Computed values

| formula | symmetry | method | result |
|---|---|---|---|
| NaBi(SO4)2 | P2_1/m | DFT (r2SCAN) | energy of formation -1.6 eV per atom |
| Fe3RuPt12 | P4/mmm | DFT (r2SCAN) | nearest neighbours (Fe–Pt) 2.74 Å; nearest neighbours (Pt–Pt) 2.74 Å; nearest neighbours (Ru–Pt) 2.76 Å |